Crystal & System & Functional & Remark & Core-level Cu 2p3/2 binding energy (from the Fermi level, calibrated to one measured line) [eV] & Core-level Cu 2p3/2 binding-energy shift (relative to the substrate's own line) [eV] & Initial-state part of the Cu 2p3/2 shift (relative to the substrate's own line) [eV] & Final-state (screening) part of the Cu 2p3/2 shift (relative to the substrate's own line) [eV] \\
\hline
bare Cu(111) surface & surface Cu atom (bonded to 9 Cu, and to Al of the adsorbate; level with the adsorbate-free surface's top heavy atom; one of 2 alike) beside intact adsorbed AlMe2Cl, adsorbed at an areal density of 1.14/nm² & r2SCAN ΔSCF on r2SCAN+rVV10 geometries & its lab check passed, but had no case like this & 932.74 & -0.06 & -0.10 & 0.04 \\